Simulation summary

Crystal  Symmetry  Case  Method  Result
Ge3(BO3)N3  #176  temperature: 300  r2SCAN  lattice contribution to the thermal conductivity at room temperature (directional average, single isotope per element, r2SCAN + BTE) 17.90 W m⁻¹ K⁻¹; Wigner coherence term as a fraction of the total lattice thermal conductivity at room temperature (r2SCAN, Boltzmann transport) 1 %; Γ_4ph/Γ_total of heat-carrying phonons at room temperature (r2SCAN, BTE) 12 %
Y4C2I5  C2/m  -  r²SCAN+rVV10  V/N 28 A^3/atom